- InGaSeTe in P-3m1, +2% biaxial strain in the (0001) plane: PBE+D3(BJ) calculated band gap 0.00 eV
- BaCaNb2O6 in P4/mmm: optB86b-vdW (remark: doubtful: it includes the strain energy of another functional's geometry) formation energy from the elements -2.95 eV/atom
- Cr2MnPt3Ni2 in Cmmm: GGA-PBEsol (remark: not the ground state) formation energy from the elements -0.08 eV/atom
- PtTe2, 2D sheet, +0.75% uniaxial strain along a shortest lattice vector: GGA-PBEsol ionisation energy 4.75 eV
- AuNiPdSn in P3m1, -1% biaxial strain in the (11-20) plane: GGA-PBEsol average volume per atom 17.6 Å³ per atom
- PtTa4C4Sn in P3m1, at 3 GPa: LAK density of states N(E) averaged over approximately EF ± 0.2 eV 0.550 states/eV per atom
- ZnSn3O4 in P4mm, at 1.5 GPa: PBE+D3(BJ) a 5.371 Å, unit-cell edge length c 4.508 Å, crystallographic density Dx 6.200 g/cm³, average nearest-neighbor distance 2.091 Å, shortest Zn–neighbor distance in the first coordination shell 2.017 Å, maximum first-shell bond length around zinc 2.017 Å
- Ti in Fm-3m, at 2 GPa: GGA-PBEsol (remark: doubtful: it includes the strain energy of another functional's geometry) relative enthalpy ΔH vs. the P6/mmm polymorph 72.70 meV/atom
- SrPbTi2O6 in I-42m, at 16 GPa: GGA-PBEsol average volume per atom 11.1 Å³ per atom
- CuZnPCl, 2D sheet: GGA-PBEsol magnetic moment per atom 0.14 μ_B/atom
- Co3Ni2 in C2/m: MACE-MPA-0 (machine-learned potential) average volume per atom 11.0 Å³ per atom
- KLaCd2O4 in P4/mmm: GGA-PBEsol density of states N(E) averaged over approximately EF ± 0.2 eV 0.097 states/eV per atom
- TiFe5Co6 in P2/m, +2.25% shear strain between [001] and [010]: DFT-LDA average nearest-neighbor distance 2.372 Å, shortest Fe–neighbor distance in the first coordination shell 2.357 Å, maximum first-shell bond length around iron 2.848 Å
- LiInO2 in P-6m2: GGA-PBE (remark: doubtful) static relative permittivity 12.9
- Au2CuIn3Sn6 in P3m1: PBE+D3 density of states N(E) averaged over approximately EF ± 0.4 eV 0.445 states/eV per atom
- ZrTi3N4 in C2/m, +3% biaxial strain in the (010) plane, other dimensions held: GFN1-xTB (tight binding) strain energy 27.59 meV/atom, average in-plane normal stress (+ tensile, − compressive) 14.08 GPa